With vdW-DF-cx, we obtain for the neutral S vacancy (V_S) (next to 3 Nb) in WNbS4 [P-6m2] (24-atom cell, from the pure elements) (remark: doubtful: it includes the strain energy of another functional's geometry) a formation energy of 2.85 eV.
With optB88-vdW, we obtain for TaWSe4 [C2/m] a calculated energy band gap of 0.00 eV.
Calculations on a nanosheet of Bi2S3 [R-3m] (1 layer) with r2SCAN+rVV10 yield an ionization potential (IP) of 6.66 eV.
Calculations on the neutral N vacancy (V_N) (site 1 of 2) in Hf5CN4 [R-3m] (30-atom cell, from the pure elements) with LDA (remark: doubtful: it includes the strain energy of another functional's geometry) yield a formation energy of 4.40 eV.
With CHGNet 0.3.0 (machine-learned potential), we obtain for Mo2VTiO8 [P-1] (remark: doubtful: it relaxed to a cell whose proportions differ from the given one's by over 8%) a bulk modulus of 170 GPa.
Calculations on Nb2Zr [Fmmm] with GGA-PBEsol yield an electronic DOS g(EF) of 1.593 states/eV per atom and a mean magnitude of the group velocity on the Fermi surface of 4.003 10⁵ m/s.
Calculations on an AlB2-type Ga2Ca(11-20) slab (8.6 Å film) with GGA-PBEsol yield an average DOS within approximately ±0.2 eV of the Fermi level of 0.825 states/eV per atom.
With GGA-PBEsol, we obtain for a substitutional Lu impurity at the Y site (Lu_Y) in Bi2Pt2YGd [R3m] (1 in 4) an energy of substitution of 0.25 eV.
Calculations on the (110) surface of B2 IrAl [Pm-3m] (19.0 Å film) with r2SCAN+rVV10 (remark: doubtful: it includes the strain energy of another functional's geometry) yield a specific surface energy of 2.24 J/m2.
With r²SCAN, we obtain for AlSc3In2N6 [Cm] a calculated energy band gap of 2.22 eV.
Calculations on a Sn4C3Ge(11-20) slab [P3m1] (5.6 Å film) with GGA-PBE yield a workfunction of 4.44 eV.
With GGA-PBE, we obtain for a (110) film of ZrC (about 8 Å thick, with Nb for the outermost Zr) a workfunction of 4.23 eV.
Calculations on a SnVH(11-20) slab [P-6m2] (8.1 Å film) with GGA-PBEsol yield a specific surface energy of 1.38 J/m2.
With GGA-PBE, we obtain for RbTlSnF6 [P3m1] an a of 6.193 angstrom, a lattice constant c of 4.987 angstrom, a density of 5.239 g/cc, a nearest-neighbor distance averaged over all atoms of 2.237 angstrom and a minimum distance between any two atoms of 2.005 angstrom.
With LDA, we obtain for HfSiO4 [I4_1/amd] a calculated maximum gap around the Fermi energy of 4.966 eV and a calculated HOMO-LUMO energy gap ΔEHL of 4.966 eV. As measured, HfSiO4 (amorphous) has a band gap of 6.0 eV.
Calculations on Mg substituting for Al (4-fold site) in Al2NP [P3m1] (under +1% of biaxial strain in the (0001) plane (on the ordered crystal's own axes), 1 in 18) with HSE yield a calculated HOMO-LUMO energy gap ΔEHL of 0.000 eV.
With PBEsol+D3(BJ), we obtain for an AlAg(100) slab [P2/m] (13.5 Å film) an average DOS within approximately ±0.2 eV of the Fermi level of 0.342 states/eV per atom.
Calculations on a substitutional Sr impurity at the K site (Sr_K) (site 2 of 3) in ordered KCl0.8Br0.2 [R-3m] (6.67% Sr) with GGA-PBE (remark: doubtful: the moment doesn't fit the electron count, so bands are partly filled on this k-mesh) yield a net spin magnetic moment per cell of 0.528 Bohr magnetons and a largest local magnetic moment (spin contribution) of 0.006 Bohr magnetons.
Calculations on the neutral Zr vacancy (V_Zr) in B1 ZrN (32-atom cell, Zr-rich) with GGA-PBEsol yield a formation energy of 3.63 eV.
Calculations on a neutral Nb-on-Ta antisite in TaNbO5 [Pmm2] (28-atom cell, from the pure elements) with revPBE (remark: doubtful: it includes the strain energy of another functional's geometry) yield a formation energy of 0.69 eV.
Calculations on MgCdCl4 [P2/c] with MACE-MPA-0+D3(BJ) (machine-learned potential) (remark: without LO-TO splitting) yield an ω_max(Γ) of 297 cm-1.
With TPSS, we obtain for a substitutional Br impurity at the S site (Br_S) in NiPS [P2_13] (1 in 8) (remark: doubtful: it includes the strain energy of another functional's geometry) an energy of substitution of 1.35 eV.
Calculations on the neutral O vacancy (V_O) (site 4 of 4) in MoRe3O12 [P4/mmm] (32-atom cell) with LDA yield an average DOS within approximately ±0.4 eV of the Fermi level of 0.272 states/eV per atom.
Calculations on IrTaTe4 [Pmn2_1] with PBE+D3(BJ) yield an E_f of -0.34 eV atom⁻¹.